Calculated properties

* (2×1) Ge(100) with one bromine atom chemisorbed on each atom of the surface dimers, etch step (*Ge)GeBr3 + HBr(g) → *GeH + GeBr4(g) (HBr breaking the last Ge-Ge back bond; once the site has reacted with 2 Br2), 1.28 nm² surface cell: r²SCAN+rVV10 (remark: includes the strain of a crowded layer; other bonds change too; the saddle covers only a later part of the step) Ge-Br distance at the transition state (a bond that the reaction forms) 2.84 Å, Ge-H distance at the transition state (a bond that the reaction forms) 1.82 Å, scissile Br–H bond length in the transition structure 1.69 Å, TS bond distance of the Ge–Ge bond cleaved in the reaction 5.48 Å, lower bound on the imaginary frequency of the transition state 215 1/cm
* a-ZrO<sub>2</sub>/a-Al<sub>2</sub>O<sub>3</sub> stack, O atom (bonded to 3 Al at 1.78 to 1.95 Å; 2.8 Å from the defect's centre; 2.8 Å into the amorphous Al2O3 from the interface) at an O vacancy (charge 0; 4.2 Å into the amorphous Al2O3 from the interface) in a stack: HSE06 ΔSCF (remark: atoms' shifts narrowly missed their lab check; one small model of the interface) O 1s CLS vs. the same atom with the defect absent 0.04 eV
* a-HfO<sub>2</sub> with OH coverage of 6.7 nm⁻², surface O atom (bonded to H and Hf, and to Hf of the adsorbate; accepting an H bond from O, donating an H bond to O; 2.5 Å below the adsorbate-free surface's top heavy atom; one of 2 alike) beside the adsorbed product of the step O-H* + O-Hf(NMe2)3* → (O)2Hf(NMe2)2* + HNMe2 (earlier: Hf(NMe2)4 binds at O-H and loses NMe2 as HNMe2), 0.84 nm⁻² coverage: r²SCAN+rVV10 (remark: one small patch, and a learned potential made the glass; the product may have lower forms) d(O–H) 0.97 Å, d(O–Hf) 2.35 Å, length of the O-Hf bond to the adsorbed species 2.13 Å, d(H···A) of the H-bond accepted from O 1.64 Å, H···O distance as donor D in D–H···O 2.14 Å
* β-Si<sub>3</sub>N<sub>4</sub>(0001) surface with 6.0 NH<sub>2</sub> groups and 6.0 NH groups per nm², etch step (*N)2SiF2 + HCl(g) + NH3(g) → (*N)SiClF2 + *NH + NH3(g) (HCl breaking the Si-N back bond, with NH3 as the proton's relay; once the site has reacted with 1 HF; the site also has a dative bond to *NH2), 1.50 nm² surface cell: HSE06-D3(BJ)//r²SCAN+rVV10 theoretical band gap of the thin slab before the reaction step, including surface states 4.39 eV, E<sub>HOMO</sub> − E<sub>vac</sub> of the slab before reaction -5.19 eV, vacuum-referenced lowest unoccupied eigenvalue of the slab prior to the step -0.80 eV
* wurtzite GaN co-doped with Zn (4.17% of cation sites) and Sn (4.17% of cation sites), σ = 0, Ga<sub>44</sub>Zn<sub>2</sub>Sn<sub>2</sub>N<sub>48</sub> SQS (one configuration), homogeneous P reversal, wurtzite → h-BN-like → inverted wurtzite: HSE06 on r²SCAN+rVV10 geometries (remark: not checked against measurements) energy barrier for polarization reversal 462.8 meV per formula unit
* a-In–Ga–Zn–O with cation ratio In:Ga:Zn = 10:1:1, O atom (bonded to 3 In; 3.32 Å from the defect) at an O vacancy holding one H (charge +1; as H on metal; the missing O was bonded to 3 In and 1 Zn; nearest metals In at 2.2 Å, In at 2.3 Å, Zn at 2.7 Å, In at 2.7 Å and Zn at 3.6 Å): LAK on r²SCAN geometries (remark: such values missed their lab check; a learned potential made the glass) ¹⁷O NMR quadrupolar coupling parameter C_Q 2.87 MHz
* α-cristobalite SiO<sub>2</sub>(101) slab terminated by 2.4 Me3SiO and 2.4 OH groups per nm² of surface, C atom (in a molecule with no bond to the surface; bonded to 3 C) of intact adsorbed benzaldehyde, 0.61 nm⁻² coverage: r²SCAN ΔSCF on r²SCAN+rVV10 geometries (remark: its lab check passed, but had no case like this; one of several forms of this termination; at best metastable, as a reacted form is lower) C 1s binding energy (referenced to the vacuum level of the adsorbate-free surface, calibrated to one measured line) 290.22 eV
* amorphous gallium-zinc oxide (2:1 Ga:Zn), O atom (bonded to 2 Ga and 2 Zn; 3.09 Å from the defect) at interstitial H (charge +1; as a hydroxyl; nearest metals Ga at 2.4 Å, Zn at 2.5 Å, Ga at 2.5 Å, Ga at 2.6 Å and Zn at 3.3 Å): DFT-r2SCAN (remark: such values missed their lab check; a learned potential made the glass; the sign means little, as η is near 1) ¹⁷O NMR quadrupolar coupling parameter C_Q 3.22 MHz, EFG asymmetry parameter η 0.99
* c-BN, palladium on the boron site: DD-RSH-CAM ZPL (h⁺ capture at q = -1) 3.72 eV, d<sub>FC</sub> (hole capture, initial charge state -1) 0.50 eV, average phonon energy for hole capture in charge state -1 122 meV, HR factor S, lower limit (h⁺ capture, charge state -1) 4.1, classical barrier for nonradiative hole capture in charge state -1 5.20 eV, PL peak position for radiative hole capture by the -1 charge state 3.22 eV
* Al-terminated NiAl(100) with an adlayer of OH, surface cell area 1.0 nm²: r²SCAN+rVV10//rev-vdW-DF2 (remark: not checked against measurements) mean energy of formation per adsorbate from H<sub>2</sub>O(g) and H<sub>2</sub>(g) at 1.0 per nm² -2.04 eV, mean energy of formation per adsorbate from H<sub>2</sub>O(g) and H<sub>2</sub>(g) at 4.0 per nm² -2.07 eV, mean energy of formation per adsorbate from H<sub>2</sub>O(g) and H<sub>2</sub>(g) at 6.0 per nm² -2.05 eV, mean energy of formation per adsorbate from H<sub>2</sub>O(g) and H<sub>2</sub>(g) at 8.0 per nm² -1.95 eV, mean energy of formation per adsorbate from H<sub>2</sub>O(g) and H<sub>2</sub>(g) at 10.0 per nm² -1.92 eV, mean energy of formation per adsorbate from H<sub>2</sub>O(g) and H<sub>2</sub>(g) at 12.1 per nm² -1.91 eV
* interstitial H atom near the interface of HfO<sub>2</sub> with GaAs(110), 5.4 Å into the amorphous HfO2 from interface 1, the upper (110) face of GaAs against HfO2, bonded to 1 O at charge +1, bonded to 2 Hf at charge -1: DFT-HSE06 (remark: one site in one model) total spin moment in charge state +1 0.00 μB, nearest-neighbour distance of the H atom (H–O), q = +1 0.974 Å, IAO charge of the H atom, charge state +1 0.37 e
* cubic BAs (space group F-43m), complex of silicon on the boron site and an arsenic antisite on the boron site, lowest formation energy configuration for each q: DFT-r2SCAN (remark: the pair may not be bound; not checked against measurements) relaxation volume at charge +1, Fermi level at the top of the valence band 32.8 Å³, relaxation volume in charge state +1 with the Fermi level at the conduction band minimum 31.7 Å³, minimum dE_f/dε over defect orientations for biaxial tensile strain in the (001) plane, q = +1, E<sub>F</sub> at the VBM -462 meV/%, largest (most positive) strain derivative of the formation energy among defect orientations, (001) biaxial tension, charge state +1, Fermi level at the valence band maximum -406 meV/%, strain derivative of the defect formation energy for uniaxial stress along [110] (tensile strain positive), charge state +1, E<sub>F</sub> at the VBM, minimum over defect orientations -258 meV/%, maximum strain derivative of the defect formation energy over orientations, uniaxial tension along [110], charge state +1, Fermi level at the VBM -186 meV/%
* formation of SiI<sub>3</sub>* and OH* from SiI<sub>3</sub>OH* on (10-11)-oriented hexagonal MoSi<sub>2</sub> with a terminating Si layer: harmonic transition-state theory on rev-vdW-DF2 (remark: this method missed its lab check on barriers; the surface itself rearranges; an adsorbate has partly split) log10(k<sub>rev</sub>/s⁻¹) at 300 °C, per site at unit coverages -4.3
* amorphous In-Ga-Zn oxide (In:Ga:Zn = 4:1:1), In atom (bonded to 5 O; 3.59 Å from the defect) at an O vacancy with one H 2.9 Å away (charge -1; as H on metal; the missing O was bonded to 3 In and 1 Zn; the metals nearest to the vacant site are In at 1.9 Å, In at 2.1 Å, Zn at 2.2 Å, In at 2.2 Å and In at 3.6 Å): DFT-r2SCAN (remark: not checked against measurements; a learned potential made the glass; it may ionize in a larger cell; metals trap two of the electrons, and in HSE06 such forms are almost never as stable as charge +1; without the cell's charged background, about 0.2 eV higher per unit of positive charge; with the core hole its sign may differ) In 1s binding energy shift in the initial-state approximation, relative to the In mean in the pristine film 0.24 eV, In 1s binding energy shift in the initial-state approximation, relative to the same atom without the defect 0.16 eV
* monoclinic ZrO<sub>2</sub> (space group P2<sub>1</sub>/c), nitrogen on the oxygen site, at the O site with 3 Zr neighbors (average distance 2.09 Å), spin moment 1 μB in the +2 charge state and 0 μB in the +1 charge state, with the +2 charge state in a metastable structure: DFT-HSE06 (remark: one charge is never the lowest (negative U); such values missed their lab check) E<sub>rel</sub> (q = +2, from the q = +1 geometry) 1.30 eV, HR factor, q = +2, starting at the q = +1 geometry 26, effective phonon energy at charge +2, +2/+1 configuration coordinate 44 meV, E<sub>rel</sub> (q = +1, from the q = +2 geometry) 1.32 eV, HR factor, q = +1, starting at the q = +2 geometry 26, effective phonon energy at charge +1, +2/+1 configuration coordinate 45 meV
* rutile GeO2 (space group P42/mnm), Ag on Ge's site, charge +1, atom: Ge with 6 O at 1.86 to 1.90 Å, 3.5 Å from the defect: PBEsol ΔSCF on r²SCAN geometries (remark: such values missed their lab check; less sure, as charge may have moved towards the hole) E<sub>B</sub>(Ge 2p) − E<sub>B</sub>(Ge 2p, perfect crystal) 0.21 eV